Calculated properties

r²SCAN predicts that a two-dimensional structure of Cd2AsBr (remark: doubtful) has a valence band maximum below the vacuum level of 4.46 eV.
PBE gives Pt2BiSn (space group P-6m2) a volumetric mass density of 13.38 g/cc, a ⟨dNN⟩ of 2.782 Å, an a of 4.304 Å, a cell parameter along the c axis of 5.555 Å and an average distance between Pt and its 8 nearest neighbours of 2.829 Å.
PET-OMat-S (machine-learned potential) gives Zr2NiPtGe2 (space group P-4m2) (1 + 1 superlattice) a Hill-averaged shear modulus GH of 69.14 GPa and a VRH-averaged elastic modulus E of 178.1 GPa.
PBE gives CuPt-ordered GaAlAs2 (space group R3m) a volume per atom of 23.8 Å^3/atom.